DFT results

MgTaNi$_{2}$ (110) surface [P4/mmm], t$_{film}$ = 6.5 Å | HSE | N(E) within ~0.2 eV of E$_{F}$: 0.369 states/eV per atom
Pt7In3 [P-1] | optPBE-vdW | N(E) within ~0.4 eV of E$_{F}$: 0.532 states/eV per atom
Ni$_{4}$GeSi$_{3}$ (100) surface [Pmn2$_{1}$], t$_{film}$ = 8.3 Å | HISS | calculated electronic band gap: 0.0 eV
InGa$_{4}$Al$_{3}$N$_{8}$ [P3m1], neutral vacancy on the N sublattice (site 8 of 8), periodic cell with 48 atoms | WC | calculated maximum bandgap in the neighbourhood of the Fermi energy: 1.363 eV | calculated HOMO-LUMO energy gap ΔE$_{HL}$: 0.000 eV